Simulation summary

## ThWGe2 in Pnma, orthorhombic, (011)-oriented surface
r2SCAN+rVV10 results
specific surface energy: 1.57 J m-2

## Ba3La4O9 in R3, rhombohedral, (02-27)-oriented surface
DFT (r2SCAN) results
specific surface energy: 0.73 J m-2

## La6WO12 in R-3, rhombohedral, (21-31)-oriented surface
DFT (r2SCAN) results
specific surface energy: 0.71 J m-2

## Pb5Bi4 in C2/m, monoclinic, (201)-oriented surface
r2SCAN+rVV10 results
remark: perhaps lowered by a distortion
specific surface energy: 0.47 J m-2